Simulation summary

monoclinic SnPtS2Te2 (P2/m) (biaxial ε_∥ = +1.2%, (001) plane) was studied in rev-vdW-DF2, where its unit-cell parameter a equals 5.809 Å, its lattice parameter b equals 3.979 Å, its unit-cell edge length c equals 6.627 Å, its ρ_calc equals 6.906 g/cc, its nearest-neighbor distance averaged over all atoms equals 2.560 Å and its shortest Pt–neighbor distance in the first coordination shell equals 2.413 Å. monoclinic ordered Sn0.5Si2.5N4 (Pm) was studied in GW (G0W0 from r²SCAN), where its absorption edge at α = 10 μm⁻¹ equals 6.163 eV, its optical reflectivity at a wavelength of 589 nm equals 10.68 %, its index of refraction at 589 nm equals 1.971, its extinction coefficient k at 589 nm equals 0.000, its index of refraction at 193 nm equals 2.365 and its extinction coefficient k at 193 nm equals 0.205.